Calculated properties

Ba2 Se1 Te1 (R-3m) was studied in r²SCAN+rVV10, where its B_0 equals 36 GPa.
Cu4 Ni7 Si1 (Pmmm) was studied in r2SCAN meta-GGA, where its volume equals 11 Å³/atom.
Within r2SCAN meta-GGA, Mn3 Si1 (P4_2/n) is found to have a shear elastic modulus of 62 GPa and a modulus of elasticity of 151 GPa.
Within r²SCAN+U, Cr2 Hg1 O7 (P2_1) is found to have a B_0 of 11 GPa.
Pd20Te7 (R-3) was studied in r2SCAN meta-GGA, where its B_0 equals 124 GPa.
K2Zn2ZrS5 (C2/m) was studied in the study of doping limits (r²SCAN, against HSE06's band edges), where its CBM energy minus n-type Fermi-level pinning energy equals -0.40 eV.
K2 O12 Sn2 W3 (I2_13) was studied in derived from HSE06, and from the study of self-trapping (r²SCAN, with the carrier's self-interaction removed), with any spin-orbit correction, where its calculated bandgap with any SOC correction, minus the depth of the electron polaron level equals 1.80 eV.
Within r²SCANh, As1 N1 Th1 Zn1 (P4/nmm) is found to have a calculated direct band gap of 1.18 eV, a calculated SOC-corrected band gap of 1.04 eV, a density ρ of 8.47 g/cm3 and an energy above the lowest-energy combination of other phases of -162 meV/atom.
In2 Sb1 Se2 (P-3m1) was studied in r²SCAN+rVV10, where its volume equals 31 Å³/atom.
Y2MgHfS6 (P21/c) was studied in r2SCAN meta-GGA, where its shear elastic modulus equals 38 GPa and its modulus of elasticity equals 97 GPa.
Within HSE06 hybrid DFT, La1 O3 Y1 (C2) is found to have a magnetic moment per atom of 0.0 Bohr magnetons per atom.
Within HSE06 hybrid DFT, Hg1 Mg1 S2 (I-42d) is found to have a calculated E_g of 2.3 eV.